DFT results

At the DFT (PBEsol) level, orthorhombic MnFe2CoNi (Fmm2, #42) (+2% uniaxial strain along [010]) shows a lattice constant a of 2.775 Å, a lattice constant b of 3.941 Å, a lattice constant c of 19.64 Å, a density of 8.792 g/cm³, a mean distance to the nearest neighbour of 2.400 Å and a shortest distance from Fe to its first shell of neighbours of 2.396 Å.